Simulation summary

monoclinic MnPt₅ (space group No. 12)
functional: r2SCAN
ΔEf: -0.32 eV atom⁻¹

rhombohedral Rb₃Au₃Bi₂ (space group No. 166)
functional: r²SCAN+rVV10
ΔEf: -0.41 eV atom⁻¹